First-principles data

Crystal; Symmetry; System; Functional; Result
Co6Zn3Si2Ge; Cmmm; +1% biaxial strain in the (001) plane; DFT-PBEsol; "density of states within about 0.4 eV of the Fermi energy 0.569 states/eV per atom; ΔE vs. the undeformed cell 0.635 meV per atom; average of the two in-plane principal stresses (tension taken as positive) 0.712 GPa"
In₃GaNP₂As; #6; -; optB88-vdW; density of states within about 0.4 eV of the Fermi energy 0.047 states/eV per atom
Ni₃PtN; #221; -; r²SCAN+SOC; density of states within about 0.4 eV of the Fermi energy 1.200 states/eV per atom
paramontroseite VO2; Pnma; +2.4% biaxial strain in the (010) plane, other dimensions held; optB86b-vdW+SOC; "density of states within about 0.4 eV of the Fermi energy 0.537 states/eV per atom; maximum local spin moment 1.034 μB; maximum magnitude of the site-projected orbital moment 0.026 μB"